First-principles data

At the r2SCAN ΔSCF on r2SCAN+rVV10 geometries level, a surface Hf atom (bonded to 7 O, and to O of the adsorbate; 2.3 Å below the adsorbate-free surface's top heavy atom) beside adsorbed atomic O on hydroxylated m-HfO₂(1̄11) with 2.3 terminal OH, 2.3 bridging OH and 2.3 H₂O per nm² (θ = 0.76 nm⁻²) (remark: its lab check passed, but had no case like this; its calibration, in a metal, may not carry over; less sure for a transition metal in a compound) shows a core-level Hf 4f7/2 binding energy (from the vacuum level of the adsorbate-free surface, calibrated to one measured line) of 21.14 eV.